Calculated properties

Task: estimate the r2SCAN+U result for Mn2PaTaO8 (space group Imm2, no. 44).
Answer: shortest Mn–O bond length 1.82 Å, shortest Ta–O bond length 2.02 Å and shortest Pa–O bond length 2.12 Å

Task: estimate the r²SCAN result for Zr2CoRu5B2 (space group P4/mbm, no. 127).
Answer: shortest Ru–B bond length 2.20 Å, shortest Co–Ru bond length 2.59 Å and shortest Zr–B bond length 2.62 Å